At the rev-vdW-DF2//r2SCAN+rVV10 level, dicobalt hexacarbonyl tert-butylacetylene adsorbed on amorphous SiO2 with 4.1 OH per nm² (coverage 0.69 per nm², intact) (remark: the same calculation in r2SCAN+rVV10 missed its lab check; one small patch, and a learned potential made the glass; the surface is metastable, as it has a lower form) shows an adsorption energy (negative if bound) of -0.81 eV. According to GGA-PBEsol, wurtzite Al₀.₆₇Sc₀.₃₃N co-doped with Be on 4.17% of cation sites and O on 4.17% of anion sites (stress-free, one quasi-random Al30Sc16Be2N46O2 cell, uniform polarization reversal through the layered hexagonal structure) (remark: not checked against measurements) has an energy barrier for polarization reversal of 59.8 meV per formula unit, a total energy change on polarization reversal with the dopant configuration frozen of 2.1 meV per formula unit and a switched charge density along c divided by two (Ps) of 106.6 μC cm⁻². At the HSE06 (partly with r2SCAN force constants) + T-matrix and Boltzmann transport level, W on Si's site in 3C-SiC (F-43m) (charge +2, no free-carrier scattering, 1e20 defects/cm³) (remark: the same calculation in r2SCAN missed its lab check on dopants that give free carriers; the defect's scattering is probably a little low; from a small supercell, whose images affect the defect strongly) shows a LTC at 300 K with the defect modelled solely by changes in interatomic force constants of 360 W/(m·K). According to r2SCAN+rVV10//rev-vdW-DF2, the dissociation step CH₃NCH(a) → CH₃N(a) + CH(a) on the Si-terminated C49-TiSi₂(021) slab (bulk cell with a < c < b) (remark: not checked against measurements) has an energy of reaction with all species adsorbed separately of -1.17 eV.